single Ir atom adsorbed at an A-type, square-microfaceted step of Co(0001) | transition-state theory on RPBE (remark: the same calculation in r2SCAN+rVV10 missed its lab check on barriers; only a scale, as the barrier is under 3 kT) | per-path rate constant for adatom hopping on the terrace at 250 °C: 1.2e+11 s⁻¹ | per-path rate constant for adatom hopping on the terrace at 400 °C: 2.1e+11 s⁻¹
gas-phase reaction Ni(CO)3(PMe3) → Ni(CO)3 + PMe3 | ωB97M-V//PBE0-D3(BJ) (remark: this method missed its lab check; unsure, as CCSD(T) disagrees) | bond-breaking enthalpy at 298 K: 125.1 kJ mol⁻¹ | reaction Gibbs energy, ΔrG, at T = 298 K and p = 1 bar: 76 kJ mol⁻¹ | reaction Gibbs energy, ΔrG, at T = 500 K and p = 1 bar: 40 kJ mol⁻¹ | reaction Gibbs energy, ΔrG, at T = 700 K and p = 1 bar: 4 kJ mol⁻¹
Rh(EtCp)(chd) adsorbed on Rh(211), chd: 1,3-cyclohexadiene | rev-vdW-DF2 (remark: this method missed its lab check on binding energies) | harmonic-oscillator adsorption free energy at 10 Pa, 200 °C: -2.29 eV | harmonic-oscillator adsorption free energy at 10 Pa, 300 °C: -1.99 eV | harmonic-oscillator adsorption free energy at 10 Pa, 400 °C: -1.69 eV
PdF₂ [Pbca] | rev-vdW-DF2 (remark: not checked against measurements; counts from a falsely ferromagnetic state of an element; open d shells are described poorly without a U) | harmonic ΔG of formation from Pd(s) + F₂(g) at 200 °C and 1 bar F₂: -0.888 eV/atom | harmonic ΔG of formation from Pd(s) + F₂(g) at 300 °C and 1 bar F₂: -0.836 eV/atom | harmonic ΔG of formation from Pd(s) + F₂(g) at 400 °C and 1 bar F₂: -0.785 eV/atom
an interstitial O2 molecule in amorphous In-Ga oxide (In:Ga = 2:1), at a site beside a void where it rests at charge 0 as a triplet O2 molecule, with O bonded to In at 2.46 Å, and O bonded to no metal | HSE06 (relaxed in HSE06) (remark: a learned potential made the glass; not checked against measurements, and a related check on crystals missed; one site in one model) | Ec − ε(0/2−): 1.10 eV | Ec − ε(0/−): 1.40 eV | Ec − ε(−/2−): 0.81 eV
reaction CrOBr₃(g) + e⁻ → CrBr₃⁺(g) + O⁻(g) + e⁻ | PBE0-D3(BJ)//ωB97X-D3(BJ) (remark: not checked against measurements; a ground state's spin is unsure) | thermochemical onset at 0 K: 12.10 eV
cubic InP [F4̄3m], O on the P site, charge state -1 | r2SCAN meta-GGA | radial distance R of the 4 nearest In atoms from O: 2.28 Å | O–In bond-stretching stiffness for each of the 4 In atoms closest to O: 3.8 eV/Å²
pristine Mo(110), reaction Mo(NMe2)4 → Mo(NMe2)3* + NMe2* (Mo(NMe2)4 = tetrakis(dimethylamido)molybdenum), at a gas pressure of 10 Pa, in a 1.12 nm² simulation cell | transition-state theory on optB88-vdW//r2SCAN+rVV10 (remark: r2SCAN+rVV10 missed its lab check on sticking probabilities; a higher saddle may lie on the way; other bonds change too; the adsorbed molecule has a nearly broken bond) | activation energy for reaction out of the adsorbed state from the Arrhenius equation at 250 °C: 0.03 eV | log10 of the rate constant from the adsorbed state in s⁻¹ at 250 °C: 12.6
sinoite (Si₂N₂O), O-vacancy pair (O_{N}–V_{N}), charge -2, atom: O with 2 Si at 1.64 to 1.71 Å, part of the defect | r2SCAN meta-GGA (remark: the vacancy's electrons may be shared out unevenly) | ground-state Bader charge of O: -1.61 e | Bader charge difference Δq of O (defective minus pristine crystal): 0.03 e
melt-quenched amorphous InGaZnO₄ (quench rate 270 K/ps), In atom (with a share of the trapped electrons; neighbours O at 2.07, 2.07 and 2.14 Å; nearest metal In at 2.66 Å; 2.84 Å from the defect) at an O vacancy holding one H (charge -1; as H on metal; the missing O was bonded to 1 In, 1 Ga and 1 Zn; nearest metals Zn at 1.5 Å, Ga at 2.0 Å, In at 2.8 Å, In at 3.2 Å and Ga at 3.3 Å) | r2SCAN meta-GGA (remark: a learned potential made the glass; it may ionize in a larger cell; metals trap two of the electrons, and in HSE06 such forms are almost never as stable as charge +1) | excess s-electron population in the atomic sphere over that of the same atom in the absence of the defect: 0.15
amorphous Si₃N₄ with 4.3×10¹⁴ cm⁻² NH₂ and 4.3×10¹⁴ cm⁻² NH, MoCl5 adsorbed on a full inhibitor layer of methanesulfonic acid (bound by MeSO3H + NH2* → CH3SO3* + NH3; 3.4 per nm²), simulation cell cross-section 1.16 nm² | transition-state theory on r2SCAN+rVV10 (remark: not checked against measurements; one patch of a glass that a learned potential made; the slab has a lower form; with estimated vibrations) | log10(k_des/s⁻¹) for molecular desorption at 250 °C: 11.6
the aqueous cleavage of the Si-Ge bond of Si(OSiH3)3-GeH3 (a cluster model of SiGe under its native oxide) by HF2⁻, 3 further explicit waters, etchant at 1 mol/L, associative path | r2SCAN-D4/SMD//B3LYP-D4 (remark: this method missed its lab check) | G_rel of the reactant complex (RC) at 25 °C, with the infinitely separated reactants set to zero: 33.9 kJ mol⁻¹ | first transition-state free energy referenced to the reactants at infinite separation (silicon–fluorine bond formation, 25 °C): 41.2 kJ mol⁻¹ | Gibbs free energy of the first intermediate (adduct) relative to the separated reactants at 25 °C: 29.9 kJ mol⁻¹ | ΔG‡(TS2) with respect to the separated reactants for Si–Ge bond scission at 25 °C: 55.5 kJ mol⁻¹ | G(INT2) − G(separated reactants) at 25 °C (bond broken, new group on the center): 21.3 kJ mol⁻¹ | Gibbs free energy change at 25 °C from the separated reactants to the third transition state (2 H transfers): 20.0 kJ mol⁻¹
single Au atom on free-standing monolayer 1H-WS₂ with a V_WS6 vacancy complex (one W and its six S neighbours missing) | RPBE on r2SCAN+rVV10 geometries (remark: the same calculation in r2SCAN+rVV10 missed its lab check; the empty opening is metastable) | binding energy at the global-minimum site with respect to the free atom, positive if bound: 5.21 eV | energy of the lowest-energy site referenced to the adatom on the pristine sheet: -4.95 eV
Ir(CH₂CHCH₂)_ad → Ir(CH₂CHCH)_ad + H_ad on IrSi (011) (Si-terminated, axes b < a < c) | harmonic transition-state theory on rev-vdW-DF2 (remark: this method missed its lab check on barriers; the barrier may be too low, as DFT didn't follow the whole path) | log10 k_fwd (s⁻¹) at 200 °C: -1.7 | log10 k_fwd (s⁻¹) at 300 °C: 0.8 | log10 k_fwd (s⁻¹) at 400 °C: 2.5 | log10 of the reverse reaction rate per site in s⁻¹ at unit coverages and 300 °C: 5.3
gaseous Bi(OH)2 | ωB97M-V//PBE0-D3(BJ) | spin multiplicity 2S+1 of the electronic ground state: 2
non-crystalline HfO₂ with 6.7 surface OH groups per square nanometer, reaction OH* + pyrrole → NC4H4* + H2O, simulation cell cross-section 1.19 nm² | ωB97M-V//r2SCAN+rVV10 (remark: r2SCAN+rVV10 missed its lab check on barriers; an approximate top, which may be no true saddle; one patch of a glass that a learned potential made) | ETS − EIS, with the adsorbed state as initial state (IS): 0.66 eV | apparent activation energy relative to the separated reactants: -0.30 eV